Sc4P3S in No. 221; LAK (remark: doubtful: it includes the strain energy of another functional's geometry); mixing energy relative to ScS and ScP in the Fm-3m structure: -60.87 meV/atom